First-principles data

RuPt in P4/mmm, under biaxial strain of +0.8% in the (001) plane by DFT (r2SCAN) → lowest optical phonon at the zone centre (negative if imaginary) 157.0 cm⁻¹
Cu2CoSnSe4 in I-42m, +2.4% biaxial strain in the (110) plane by DFT (PBE) → density of states within about 0.2 eV of the Fermi level 0.445 states/eV per atom, spin polarisation near the Fermi level -31.75 %, largest spin moment on one atom 1.901 μB